First-principles data

Tl2AlInSe4 [I-42m] was studied in PBEsol, where its vt (polycrystal) equals 1.494 km s⁻¹ and its Debye characteristic temperature from elastic data equals 167.2 K. ordered CaHf₀.₅Zr₀.₅S₃ [Pmc2₁, No. 26] was studied in MACE-MPA-0 (machine-learned potential), where its vt (polycrystal) equals 2.505 km s⁻¹ and its Debye characteristic temperature from elastic data equals 297.4 K. RbKW2O6 [Fm-3m] was studied in PBEsol, where its vt (polycrystal) equals 4.096 km s⁻¹ and its Debye characteristic temperature from elastic data equals 587.8 K. Ba2Mg3HfZrCo2 [Pm] was studied in PET-OMat-S (machine-learned potential), where its vt (polycrystal) equals 1.924 km s⁻¹ and its Debye characteristic temperature from elastic data equals 217.5 K. Within PET-OMat-S (machine-learned potential), ordered Mg₀.₇₅Zn₀.₂₅S₀.₂₅Se₀.₂₅Te₀.₅ [Pm, No. 6] is found to have a vt (polycrystal) of 2.081 km s⁻¹ and a Debye characteristic temperature from elastic data of 227.6 K. ordered GaP₀.₂₅As₀.₂₅Sb₀.₅ [Cm, No. 8] was studied in PBEsol, where its vt (polycrystal) equals 2.687 km s⁻¹ and its Debye characteristic temperature from elastic data equals 304.8 K. Within PBEsol, Fe₃Mn [Pm-3m, No. 221] (remark: doubtful) is found to have a vt (polycrystal) of 4.357 km s⁻¹, a Debye characteristic temperature from elastic data of 670.5 K and a largest normal-mode wavenumber at the simulation cell's Brillouin-zone center of 206.0 cm-1. Within EAM (force field), L1₂-ordered AgPd₃ is found to have a vt (polycrystal) of 1.917 km s⁻¹ and a Debye characteristic temperature from elastic data of 260.5 K. ordered Sc₀.₄In₀.₂Al₀.₁Ga₀.₃N [Cm, No. 8] was studied in SevenNet-l3i5 (machine-learned potential), where its vt (polycrystal) equals 3.698 km s⁻¹ and its Debye characteristic temperature from elastic data equals 553.4 K. Within MACE-MPA-0+D3(BJ) (machine-learned potential), GeN₄O₂Si₂Ti [P1, No. 1] is found to have a vt (polycrystal) of 3.753 km s⁻¹ and a Debye characteristic temperature from elastic data of 521.4 K. Co5AgPd [P21/m] was studied in MACE-MPA-0 (machine-learned potential), where its vt (polycrystal) equals 2.823 km s⁻¹ and its Debye characteristic temperature from elastic data equals 401.8 K. Y4SeSTe4 [Imm2] was studied in PET-OMat-S (machine-learned potential), where its vt (polycrystal) equals 1.813 km s⁻¹ and its Debye characteristic temperature from elastic data equals 185.2 K. Within PET-OMAD-S (machine-learned potential), Hg₃S₂Se₃TeZn₃ [P31m, No. 157] is found to have a vt (polycrystal) of 1.692 km s⁻¹ and a Debye characteristic temperature from elastic data of 193.4 K. Within PET-OMat-S+D3(BJ) (machine-learned potential), ordered Hg₀.₂₅Mg₀.₃₇₅Zn₀.₃₇₅S₀.₅Se₀.₅ [P1, No. 1] is found to have a vt (polycrystal) of 1.985 km s⁻¹ and a Debye characteristic temperature from elastic data of 231.6 K. Within SevenNet-l3i5 (machine-learned potential), B₄CoCr₂FeMo₂ [P2/m, No. 10] is found to have a vt (polycrystal) of 3.906 km s⁻¹ and a Debye characteristic temperature from elastic data of 610.7 K. Within GFN1-xTB (tight binding), AlGa3P2As2 [Pm] is found to have a vt (polycrystal) of 2.857 km s⁻¹ and a Debye characteristic temperature from elastic data of 334.1 K.